Computed values

DFT-r2SCAN predicts that antisite P on the Ga sublattice in zinc-blende gallium(III) phosphide (charge +2, atom: P with 4 P at 2.24 Å, part of the defect) has a Bader charge of P (ground state) of 0.03 e and a change in the Bader charge of P (from the perfect crystal) of 0.83 e.